Computed values

At the vdW-DF level, the (110) surface of rock-salt TiC (Fm-3m) (10.7 Å film) shows an E_vac − EF of 3.85 eV. In experiments on the (110) surface of TiC (Fm-3m), the work function is 3.7 eV ((110) face).